According to HSE06, Ta on Ge's site in alpha-GeTe (space group R3m) (remark: spin-orbit coupling matters here, and is left out; less sure for a partly filled d or f shell; a charge may not be stable; this method missed its lab check) has a transition level above valence band (+3/+1) of 0.13 eV and a transition level below conduction band (+3/+1) of 0.60 eV.
At the transition-state theory on rev-vdW-DF2//r2SCAN+rVV10 level, the reaction [C4H9S]* + MoCl5 → Cl* + [C4H9S]MoCl4 at a full inhibitor layer of butanethiol (bound by BuSH + OH* → C4H9S* + H2O; 5.6 per nm²), less one molecule per cell, on native copper oxide modeled as Cu2O(100) with 5.6 bridging OH nm⁻² (1.43 nm² supercell, gas pressure 10 Pa) (remark: not checked against measurements; from a constrained structure, not a true saddle; the products lie above the transition state; with estimated vibrations) shows a log10 of the rate constant of the reaction from the adsorbed state in s⁻¹ (400 °C) of 3.0.
At the PBEsol level, a free-standing 1.4 nm thick (110) film of CoAl (space group Pm-3m) (7 atomic layers, 300 K, current along [001], by projection on atomic spheres) shows a share of the ballistic conductance (layer 1 from the top, Al/Co) of 24.6 %, a share of the ballistic conductance (layer 2 from the top, Al/Co) of 12.6 %, a share of the ballistic conductance (layer 3 from the top, Al/Co) of 9.0 % and a share of the ballistic conductance (layer 4 from the top, Al/Co) of 7.6 %.
According to r2SCAN+rVV10, the reaction SiH2Cl2(g) → SiH2Cl* + Cl* (dissociative adsorption; SiH2Cl goes to the Ge atom and Cl to the Si atom) at the two atoms of one dimer (bare Si and bare Ge) on H-terminated Si0.5Ge0.5(001)-(2×1) apart from the reaction site, pseudomorphically strained to Si (−2.0%) (surface cell area 2.36 nm²) (remark: one random arrangement of the alloy) has a zero-point correction to the activation barrier (from the adsorbed state) of -0.01 eV, a zero-point correction to the transition-state energy (relative to the separated reactants) of 0.00 eV, a zero-point correction to the adsorption energy before reaction of 0.01 eV and a zero-point correction to the reaction energy (from the separated reactants to the product) of 0.02 eV.